DFT results

| compound | space group | system | functional | remark | result | experiment |
|---|---|---|---|---|---|---|
| digallium tritelluride (Ga2Te3) | P61 | - | r2SCAN+rVV10 | - | ρ 5.54 g/cc; energy relative to competing phases 9 meV/atom; E_coh 3.09 eV/atom | Ga2Te3 (F-43m): cohesive energy = 3.04 eV per atom (heats of formation); Ga2Te3 (α, F-43m): density = 5.57 g/cm³ (300 K) |
| Ga2Ge2AsTe | P-3m1 | - | r2SCAN+rVV10 | - | bulk elastic modulus 43 GPa | - |
| LiBaMgGaSiN4 | I-4 | - | r2SCAN+rVV10 | - | heat of formation -0.96 eV/atom | - |
| Rb4Ba4TiNb2WO15(O2) | P1 | gap: HSE06 | the Bethe-Salpeter equation (on r2SCAN's bands) | - | BSE binding energy of the lowest singlet exciton 1.709 eV; E(first non-dark singlet) − E(S1) 0.000 meV; singlet–triplet exchange splitting of the lowest exciton 897.4 meV | - |
| Mo3Pd25In4 | Fm-3m | - | r2SCAN meta-GGA | the magnetic order is undecided | magnetic moment 0.09 μ_B/atom | - |
| LiCu2Cd2In3Se8 | Pmm2 | - | r2SCAN+rVV10 | - | G 18 GPa; E 48 GPa | - |
| K2TaNbO6 | Cm | - | HSE06 hybrid DFT | - | heat of formation -2.67 eV/atom | - |
| Sm2MgHfO6 | P21/c | - | r2SCAN meta-GGA | - | G 84 GPa; E 214 GPa | - |
| ordered In0.25Al0.75P | Pmn21 | - | evGW0 | - | computed electronic band gap 2.80 eV | - |
| AcSn3 | P63/mmc | - | r2SCAN meta-GGA | - | bulk elastic modulus 51 GPa | - |
| CaVO2 | I41/amd | - | r2SCAN+U | - | magnetic moment 0.00 μ_B/atom | - |
| PbMg4O5 | I4/m | - | HSE06 hybrid DFT | - | computed electronic band gap 2.87 eV | - |
| Li4Zn27TeO32 | P-4 | - | HSE06 hybrid DFT | - | computed electronic band gap 1.69 eV | - |
| TlSc2InTe4 | R-3m | - | r2SCAN+rVV10 | - | heat of formation -1.03 eV/atom | - |
| AuI | Cmcm | (110) surface | r2SCAN+rVV10 | - | surface energy σ 0.18 J m-2 | - |
| Zr4C2O | C2/m | - | r2SCAN meta-GGA | - | crystal elongation from the Wulff construction 1.01; Wulff shape flatness 1.18; proportion of the equilibrium particle surface occupied by the dominant facet type 42 %; average surface energy of the equilibrium crystal shape 1.91 J m-2; 5 nm particle formation energy -1.196 eV/atom; sphericity Ψ of the equilibrium particle shape 0.89 | - |
| La4Sn3 | I-43d | - | r2SCAN meta-GGA | - | heat of formation -0.93 eV/atom | - |
| Rb3BiO3 | P213 | - | r2SCAN meta-GGA | - | bulk elastic modulus 19 GPa | - |
| ordered In0.5Al0.5Cl2 | P212121 | - | r2SCAN meta-GGA | - | r2SCAN electronic dielectric constant 2.91 | - |
| NiRu2Al3 | P-3m1 | - | r2SCAN meta-GGA | - | heat of formation -0.78 eV/atom | - |
| Cd2NbSbO7 | Ima2 | - | r2SCAN meta-GGA | - | magnetic moment 0.00 μ_B/atom | - |
| La10Os7Ir3Si10 | Pmm2 | - | r2SCAN meta-GGA | - | heat of formation -0.81 eV/atom | - |
| MgRh2IrGe2 | Pnma | - | r2SCAN meta-GGA | - | computed electronic band gap 0.00 eV | - |
| PdTiCl6 | C2 | - | r2SCAN meta-GGA | - | magnetic moment 0.00 μ_B/atom | - |